Computed values

Ge, F at an interstitial site paired with O at an interstitial site | DFT (r2SCAN) | transition level ε(-1/+1) measured from the VBM -0.02 eV
EuAu2Si2 (I4/mmm), (101) surface, ending in half a plane of Eu over Au | DFT (r2SCAN) | outward relaxation of surface Eu atoms relative to the slab center -0.14 angstrom
chalcopyrite ZnGeP2, Ge self-interstitial | r2SCAN with HSE06 band edges | no. of unpaired electrons for defect charge +2 0.00 | no. of unpaired electrons for defect charge 0 0.00 | no. of unpaired electrons for defect charge -1 1 | no. of unpaired electrons for defect charge -2 0.00
N-wollastonite (YSiO2N) (#15), N on the Si site, site 8f at 0.22 0.46 0.12 | r2SCAN with HSE06 band edges (remark: further charges may be stable; By its imaginary polar vibration the perfect crystal would distort at 0 K, and these numbers are for the undistorted form) | ZPL position for electron capture by a center of charge +1 3.09 eV | reorganization energy for electron capture by the q = +1 defect 1.51 eV | mean phonon energy ħω for electron capture at q = +1 88 meV | classical barrier for nonradiative electron capture in the +1 charge state 0.42 eV | peak photon energy emitted if electron capture by the +1 charge state is radiative 1.58 eV | free-to-bound emission linewidth at 300 K (electron capture in charge state +1) 0.88 eV